Calculated properties

Within r2SCAN+rVV10, tetrakis(dimethylamido)hafnium adsorbed on a full inhibitor layer of butanethiol (bound by BuSH → C4H9S* + ½ H2; 5.4 per nm²) on bare Pt(111) (1.67 nm² cell) (remark: not checked against measurements) is found to have a molecular adsorption energy (negative if bound) of -0.62 eV.
Within RPBE + transition-state theory with r2SCAN vibrations, Al_i in Pt2Al3 in P-3m1 (remark: the same calculation in r2SCAN missed its lab check on diffusion in compounds) is found to have a log10 of the defect's own diffusion coefficient in cm²/s at 300 °C (in the basal plane) of -10.1.
the gas-phase dissociative ionization e⁻ + SnH2(vinyl) → SnH2⁺ (as loosely held pieces) + C2H3 + 2 e⁻ was studied in B2GP-PLYP-D3(BJ)//ωB97X-D3(BJ) (remark: not checked against measurements), where its thermochemical threshold energy at 0 K equals 9.70 eV.
the OH⁺ + In + 2e⁻ fragmentation channel of gas-phase In(OH) under electron ionization was studied in CCSD(T)//ωB97X-D3(BJ) (remark: not checked against measurements), where its thermochemical threshold energy at 0 K equals 16.97 eV.
An In atom (with a share of the trapped electrons; neighbours O at 2.17 and 2.26 Å; nearest metal Zn at 3.33 Å; 3.12 Å from the defect) at interstitial H (charge -1; as a hydroxyl; nearest metals Ga at 2.5 Å, Zn at 2.7 Å, In at 2.8 Å, In at 3.1 Å and In at 3.1 Å) in InGaZnO4 (amorphous, low density, 4.75 g/cm³) was studied in HSE06 ΔSCF on r2SCAN geometries (remark: not checked against measurements; a learned potential made the glass; metals trap two of the electrons, and in HSE06 such forms are almost never as stable as charge +1; includes a lasting rearrangement of the glass; without the cell's charged background, about 0.2 eV higher per unit of positive charge), where its core-level In 3d binding-energy shift (relative to its element's mean in the defect-free film) equals -0.78 eV.
W at the Σ13 (31-40)[0001] symmetric tilt grain boundary in hcp Ru (one solute atom per 0.83 nm²) was studied in RPBE (remark: only its sign in r2SCAN was checked against measurements; the host has moments that may be an artifact), where its Rice-Wang change in the work of separation per solute atom (negative if embrittling) (solute left where the cleavage finds it) equals 0.47 eV.
A surface Si atom (bonded to 3 Co and 3 Si, and to O of the adsorbate; 0.1 Å below the adsorbate-free surface's top heavy atom) beside intact adsorbed H2O on CoSi2(111) without adsorbates, its outer trilayer consisting of one Co plane between two Si planes (surface coverage 0.91 nm⁻²) was studied in PBEsol ΔSCF on r2SCAN+rVV10 geometries (remark: its lab check passed, but had no case like this), where its core-level Si 2p3/2 binding energy (from the Fermi level, calibrated to one measured line) equals 99.72 eV and its core-level Si 2p3/2 binding-energy shift (relative to the substrate's own line) equals 0.15 eV.
the gas-phase reaction Al(CH2SiMe3)Cl2 → AlCl2 + CH2SiMe3 was studied in CCSD(T)//PBE0-D3(BJ) (remark: not checked against measurements), where its bond dissociation enthalpy at 298 K equals 357.1 kJ/mol.
Within hybrid DFT (HSE06), SrNi3Ge2 in P63/mmc (remark: not checked against measurements; this method has a lower state, which isn't used) is found to have a Fermi surface area summed over both spins of 23.3 Å⁻², a mean Fermi velocity of 8.13 ×10⁵ m/s and a density of states at the Fermi level of 0.332 states/(eV atom).
the loss of F⁻ from InF2I on gas-phase electron attachment to leave neutral InFI was studied in PBE0-D3(BJ)//ωB97X-D3(BJ) (remark: not checked against measurements), where its thermochemical threshold energy at 0 K equals 1.02 eV.
Co_Hf in baddeleyite-type HfO2 (spin state with total moment 5 μB for defect charge 0 and 4 μB for defect charge -1) was studied in DD-r2SCAN + one-dimensional multiphonon theory with HSE06 coupling (remark: the same atoms are lower as another defect; the host also self-traps holes; from an extrapolated curve; near or past the s-wave limit, so it only shows fast capture; such values missed their lab check badly, and real capture can be far faster), where its direct multiphonon capture cross-section at 300 K (hole capture at charge -1) equals 7.5e-13 cm².
Within scalar-relativistic r2SCAN, an isolated pair of neutral H and Ar atoms (lowest electronic state found) is found to have a highest occupied orbital energy (0.25 Å apart) of -2.53 eV, a highest occupied orbital energy (0.3 Å apart) of -2.48 eV, a highest occupied orbital energy (0.35 Å apart) of -2.45 eV, a highest occupied orbital energy (0.4 Å apart) of -2.45 eV, a highest occupied orbital energy (0.45 Å apart) of -2.46 eV and a highest occupied orbital energy (0.5 Å apart) of -2.46 eV.
C at an interstitial site of the Σ5 (310)[001] symmetrical tilt boundary in CsCl-structured RuAl (most stable interstitial site, solute coverage of 1 atom per 0.84 nm²) was studied in DFT (r2SCAN) (remark: not checked against measurements), where its segregation energy from an interstitial site in bulk RuAl (negative if bound) equals -0.82 eV.
a silicon dangling bond with back bonds to two oxygen atoms and one silicon atom near the interface of SiO2 with Si0.75Ge0.25(110) strained to match the silicon lattice (1.4 Å into the amorphous SiO2 from interface 1, total charge +1, reaction: Si-H → bare Si + H in a nearby bond) was studied in HSE06 + transition-state theory with a kT/h prefactor (remark: one path at one site in one model; this method missed its lab check), where its log10 of the zero-point-corrected reverse rate per second (at 125 °C) equals 7.7 and its log10 of the zero-point-corrected reverse rate per second (at 400 °C) equals 10.1.
Within DFT (r2SCAN), vacancy-mediated copper diffusion in ZrN in Fm-3m (Zr-site substitutional–vacancy pair, vacancy also on the Zr site) is found to have a Bader charge of Cu (at the transition state) of 0.51 e, a magnetic moment of Cu (at the transition state) of 0.0 μB, a relaxation volume (at the transition state) of 1.1 Å³ and a shortest Cu-N distance (at the transition state) of 2.00 Å.
Within r2SCAN+rVV10, the etch step (*Si)SnF3 + HF(g) → *SiH + SnF4(g) (HF breaking the last Sn-Si back bond; once the site has reacted with 2 F2; Sn in place of the reacting Si atom) on silicon (100) surface in the 2×1 reconstruction with one fluorine atom at each end of every dimer (simulation box with 1.18 nm² in-plane area) (remark: this method missed its lab check on barriers) is found to have an activation barrier (from the adsorbed state) of 1.87 eV and a transition-state energy (relative to the separated reactants) of 1.38 eV.